DD-RSH-CAM predicts that the Hf_Ga defect in ZnInGaO₄ in R3m, no. 160 (remark: a further charge may be stable; this method missed its lab check) has a q_max (stable charge states) of 1 e and a lowest stable charge state of 0.00 e.